DFT results

Crystal, System, Functional, Remark, Result
MoO2Cl2 on the fluorinated rutile TiO2(110) surface carrying 5.2 terminal and 5.2 bridging F atoms per nm², "coverage 0.87 per nm², intact", RPBE-D3//r2SCAN+rVV10, "not checked against measurements; depends on the slab's thickness; the surface is metastable, as it has a lower form", E_ads (negative for stable adsorption) -0.21 eV
"acetylacetone (enol) adsorbed on TiN(111), with a full layer of NH in the places of the next N", "coverage 1.08 per nm², intact", RPA@PBEsol//r2SCAN+rVV10, not checked against measurements; an idealized termination, E_ads (negative for stable adsorption) -0.45 eV
MoBr4 adsorbed on Mo(110) precovered with 5.3 Br per nm², 1.12 nm² cell, r2SCAN+rVV10//rev-vdW-DF2, the same calculation in rev-vdW-DF2 missed its lab check on clean surfaces; it may split as it lands, adsorption energy (negative values indicate binding) -3.83 eV
"NF3 adsorbed on hydroxylated monoclinic HfO2(-111), with 2.3 terminal OH, 2.3 bridging OH and 2.3 H2O per nm²", "coverage 0.76 per nm², intact", HSE06-D3//r2SCAN+rVV10, "not checked against measurements; at best metastable, as a reacted form is lower in r2SCAN+rVV10", E_ads (negative for stable adsorption) -0.31 eV